Simulation summary

| formula | space group | case | theory | result |
|---|---|---|---|---|
| NbWO4 | Cmmm | 6 GPa | DFT-PBE | longest W bond length in the first coordination shell 2.038 Å; (V − V0)/V0 -2.202 % |
| Ti2W5 | Fmmm | -1% strain applied along the [100] axis | DFT-PBEsol | longest W bond length in the first coordination shell 2.735 Å; average lateral strain 0.292 % |
| WMo | Pmmm | -1.5% (100) biaxial strain | DFT-PBEsol | longest W bond length in the first coordination shell 2.708 Å; lattice strain Δd/d0 of the (100) planes 1.116 % |
| W6Mo | Fmmm | -2% (010) biaxial strain | DFT-PBEsol | longest W bond length in the first coordination shell 2.744 Å; lattice strain Δd/d0 of the (010) planes 1.718 % |
| Ta2WPtSi4 | Pm | +1.5% strain applied along the [010] axis | DFT-PBE | longest W bond length in the first coordination shell 2.627 Å; average lateral strain -0.711 % |
| TaWN2 | Pmm2 | -3% (100) biaxial strain | DFT-PBE | longest W bond length in the first coordination shell 2.192 Å; lattice strain Δd/d0 of the (100) planes 1.587 % |
| W2Nb3 | Fmmm | +1% (001) biaxial strain | DFT-PBEsol | longest W bond length in the first coordination shell 3.236 Å; lattice strain Δd/d0 of the (001) planes -1.133 % |
| WTiNb2O8 | Pm | +0.5% strain applied along the [001] axis | DFT-PBEsol | longest W bond length in the first coordination shell 2.047 Å; average lateral strain -0.208 % |
| WReS4 | P21/m | at 1 GPa | r²SCAN+D3(BJ) | longest W bond length in the first coordination shell 2.753 Å; (V − V0)/V0 -2.226 % |
| W3MoC4 | Amm2 | +0.75% uniaxial strain along [100] | DFT-PBE | longest W bond length in the first coordination shell 2.211 Å; average lateral strain -0.159 % |
| NbW5 | Cmmm | 12 GPa | DFT-PBEsol | longest W bond length in the first coordination shell 3.170 Å; (V − V0)/V0 -3.709 % |
| WO2Cl2 | Pmc21 | -2% strain applied along the [100] axis | rev-vdW-DF2 | longest W bond length in the first coordination shell 1.797 Å; average lateral strain 0.063 % |
| W4MoC5 | Cm | -3% strain applied along the [010] axis | DFT-r2SCAN | longest W bond length in the first coordination shell 2.210 Å; average lateral strain 0.629 % |
| W5GeSi9 | Imm2 | -1.2% strain applied along the [010] axis | DFT-PBEsol | longest W bond length in the first coordination shell 2.680 Å; average lateral strain 0.247 % |
| NbWMo2Se8 | Pmm2 | +1.5% biaxial strain in the (010) plane | PBE+D3(BJ) | longest W bond length in the first coordination shell 2.548 Å; lattice strain Δd/d0 of the (010) planes -0.607 % |
| Ta2WCN2 | Pm | +1.2% strain applied along the [001] axis | DFT-r2SCAN | longest W bond length in the first coordination shell 2.160 Å; average lateral strain -0.317 % |
| TaWMo2Se8 | Pmm2 | +1.5% (010) biaxial strain | r²SCAN+D3(BJ) | longest W bond length in the first coordination shell 2.551 Å; lattice strain Δd/d0 of the (010) planes -0.585 % |
| W3N8 | Cmmm | - | DFT-PBE | longest W bond length in the first coordination shell 2.254 Å |
| TiWMo2Se6Te2 | Cm | -0.5% (100) biaxial strain | PBE+D3(BJ) | longest W bond length in the first coordination shell 2.741 Å; lattice strain Δd/d0 of the (100) planes 0.237 % |
| WTe2 | Pmn21 | - | PBE+D3(BJ) | longest W bond length in the first coordination shell 2.837 Å |
| WMo3Ru12 | Pmm2 | -2% uniaxial strain along [001] | DFT-PBEsol | longest W bond length in the first coordination shell 2.740 Å; average lateral strain 0.567 % |
| W4Mo3 | Fmm2 | -2% strain applied along the [010] axis | DFT-PBEsol | longest W bond length in the first coordination shell 2.755 Å; average lateral strain 0.631 % |
| WMoTe4 | Cm | +2% (100) biaxial strain | rev-vdW-DF2 | longest W bond length in the first coordination shell 2.756 Å; lattice strain Δd/d0 of the (100) planes -1.526 % |
| W3Ag | P2/m | at 7.5 GPa | DFT-PBE | longest W bond length in the first coordination shell 3.287 Å; (V − V0)/V0 -2.941 % |
| WMo3Te8 | Imm2 | -1.2% uniaxial strain along [010] | rev-vdW-DF2 | longest W bond length in the first coordination shell 2.735 Å; average lateral strain 0.102 % |
| W2MoSi6 | C222 | +1% (001) biaxial strain | DFT-PBE | longest W bond length in the first coordination shell 2.712 Å; lattice strain Δd/d0 of the (001) planes -0.637 % |
| Hf3W3C5 | Cm | +0.5% (001) biaxial strain | DFT-r2SCAN | longest W bond length in the first coordination shell 2.245 Å; lattice strain Δd/d0 of the (001) planes -0.331 % |
| W5Mo2 | Fmmm | +3.6% strain applied along the [010] axis | DFT-r2SCAN | longest W bond length in the first coordination shell 2.801 Å; average lateral strain -0.972 % |
| VW2 | Fmmm | +0.8% (001) biaxial strain | DFT-PBEsol | longest W bond length in the first coordination shell 3.154 Å; lattice strain Δd/d0 of the (001) planes -0.712 % |
| HfWO5 | Pm | -3% (100) biaxial strain | DFT-PBEsol | longest W bond length in the first coordination shell 2.149 Å; lattice strain Δd/d0 of the (100) planes 1.809 % |
| WCrGe2Si2 | Amm2 | +2% (001) biaxial strain | DFT-PBE | longest W bond length in the first coordination shell 2.706 Å; lattice strain Δd/d0 of the (001) planes -0.820 % |
| WMoSi4 | C2/m | +0.75% biaxial strain in the (001) plane | DFT-PBE | longest W bond length in the first coordination shell 2.654 Å; lattice strain Δd/d0 of the (001) planes -0.338 % |